Simulation summary

[r²SCAN] Cd2 S2 Se1 Sn1 [I4mm, tetragonal]: volume = 23 Å³ per atom
[B1WC] NaAuI6 [P-1]: calculated smallest direct gap = 1.715 eV